Calculated properties

Mn5Ni (P-62m) | DFT-LDA | density of electronic states g(E) within roughly 0.4 eV on either side of the Fermi level 1.278 states/eV per atom
TiTa2Mo5 (I4/mmm), neutral Ta vacancy, 32-atom cell | HSE03 | density of electronic states g(E) within roughly 0.4 eV on either side of the Fermi level 0.720 states/eV per atom
MgLa<sub>2</sub>Pt<sub>3</sub>Sn<sub>4</sub> (P-4m2, #115), neutral vacant Pt site (VPt) (4-fold site), 30-atom supercell | r2SCAN+SOC | density of electronic states g(E) within roughly 0.4 eV on either side of the Fermi level 0.384 states/eV per atom
Sc<sub>4</sub>FeRh<sub>3</sub> (I4/mmm, #139), neutral vacant Fe site (VFe), 32-atom supercell | r2SCAN+rVV10 | density of electronic states g(E) within roughly 0.4 eV on either side of the Fermi level 0.387 states/eV per atom